First-principles data

PBEsol predicts that InAlPAs [R3m] (+3% (0001) biaxial strain, out-of-plane dimension fixed) has a lowest ω_opt(Γ) (< 0 if imaginary) of 71.83 cm⁻¹. MACE-MPA-0 (machine-learned potential) predicts that SrZr3O6 [P4/mmm] has a lowest ω_opt(Γ) (< 0 if imaginary) of -216.8 cm⁻¹. PET-OMat-S (machine-learned potential) predicts that Hf4ZrCN4 [R3m] has a lowest ω_opt(Γ) (< 0 if imaginary) of 77.21 cm⁻¹. SevenNet-l3i5 (machine-learned potential) predicts that BaSrHf2S6 [P-6m2] has a lowest ω_opt(Γ) (< 0 if imaginary) of -95.47 cm⁻¹. LDA predicts that half-Heusler ZrCoBi (+1.5% [110] uniaxial strain) has a lowest ω_opt(Γ) (< 0 if imaginary) of 180.4 cm⁻¹. PBEsol predicts that a sheet of SnBi2Te4 has a lowest ω_opt(Γ) (< 0 if imaginary) of 25.23 cm⁻¹. PBEsol gives hexagonal-diamond Ge [P63/mmc] (+3.6% (0001) biaxial strain, out-of-plane dimension fixed) (remark: doubtful) a lowest ω_opt(Γ) (< 0 if imaginary) of 52.13 cm⁻¹. PET-OMAD-S (machine-learned potential) predicts that an isolated sheet of W2Se3O has a lowest ω_opt(Γ) (< 0 if imaginary) of 108.9 cm⁻¹.